Simulation summary

We ran HSE06-D3//r2SCAN+rVV10 on CHF3 on amorphous SiO2 with 4.1 Si-CH3 groups/nm² (coverage 0.69 per nm², intact) (remark: not checked against measurements; one small patch, and a learned potential made the glass) and found that its binding energy to the surface (negative if bound) is -0.37 eV.